DFT results

MgSiO3 glass, reaction Si-O + NH3 → Si-NH2 + H-O of one molecule with one Si-O bond, at one 1.62 Å bond picked as typical, with the attacked Si bonded to 4 O, and the leaving O to 1 Si and 3 Mg at angles of 80°, 128° and 139° to the bond, with the molecule beside it, before it reacts by r2SCAN+rVV10 (remark: a learned potential made the glass; other bonds change too) => Si(attacked)–O(leaving) distance 1.64 Å, distance of the molecule's nitrogen atom from the attacked silicon atom 2.99 Å, separation of the migrating hydrogen from the molecule-derived nitrogen 1.02 Å, r(leaving O···transferred H) 3.62 Å
reaction H2* → 2 H* on Si-terminated tetragonal MoSi2(112) precovered with 16.9 Si per nm², surface cell area 1.24 nm² by harmonic transition-state theory on rev-vdW-DF2 (remark: this method missed its lab check on clean surfaces' barriers; the layer has a lower arrangement that the search missed; the surface itself rearranges; counts from the reactant's rearranged layer) => log10 of the probability of reaction per surface impingement from the gas at 300 °C -7.5
amorphous InGaZnO4 (cooled at 3 K/ps), O atom (bonded to 2 In, 1 Ga and 1 Zn; 2.70 Å from the defect) at an O vacancy holding one H (charge -1; as H on metal; the missing O was bonded to 2 Ga and 2 Zn; nearest metals Zn at 1.3 Å, Zn at 1.6 Å, Ga at 2.3 Å, In at 2.8 Å and Ga at 3.2 Å) by r²SCAN (remark: not checked against measurements; a learned potential made the glass; it may ionize in a larger cell; metals trap two of the electrons, and in HSE06 such forms are almost never as stable as charge +1; without the cell's charged background, about 0.2 eV higher per unit of positive charge; with the core hole its sign may differ) => initial-state O 1s core-level shift (CLS) from the mean O binding energy in the defect-free film 0.01 eV, defect-induced initial-state shift in the O 1s binding energy of the same atom 0.04 eV
gas-phase reaction MgEt2 → MgEt + Et by a collision-limit estimate on ωB97M(2)//PBE0-D3(BJ) (remark: not checked against measurements) => log10 k∞ (s⁻¹), upper bound, 200 °C -6.6, log10 k∞ (s⁻¹), upper bound, 300 °C -2.1, log10 k∞ (s⁻¹), upper bound, 400 °C 1.1
amorphous InGaZnO_x (In/Ga/Zn molar ratio 5/1/6), O atom (bonded to 2 In and 2 Zn at 2.02 to 2.36 Å), no defects, quench #4 by r²SCAN (remark: such values missed their lab check; a learned potential made the glass; the sign means little, as η is near 1) => nuclear quadrupole coupling constant C_Q of ¹⁷O -2.47 MHz, quadrupolar asymmetry 0.99
CHNC(CH3)NC/CoSi(100) with mixed Co/Si termination by rev-vdW-DF2 => total net Bader charge summed over the adsorbate atoms -1.08 e, adsorption-induced work function shift Δφ for a surface area of 1.17 nm² per adsorbate -0.62 eV, harmonic ν_max of the adsorbate 3059 cm^-1
EtCp/CoAl(110) (Al/Co-terminated), surface cell area 1.6 nm² by rev-vdW-DF2 => Φ(θ = 0.6 nm⁻²) 4.42 eV, average QTAIM (Bader) charge per adsorbate at 0.6 nm⁻² -1.04 e, Φ(θ = 1.3 nm⁻²) 4.05 eV, average QTAIM (Bader) charge per adsorbate at 1.3 nm⁻² -1.10 e, Φ(θ = 1.9 nm⁻²) 3.83 eV, average QTAIM (Bader) charge per adsorbate at 1.9 nm⁻² -0.88 e
AlMe3 adsorbed on Si(100)-(2×1), with one NH2 and one H on each dimer, and every NH2 on the same side of the row, associative (non-dissociative) adsorption at 0.85 nm⁻² by rev-vdW-DF2//r2SCAN+rVV10 (remark: not checked against measurements; counts from the monomer, though the vapour can be largely dimers) => E_slab+ads − E_slab − E_ads,free -1.22 eV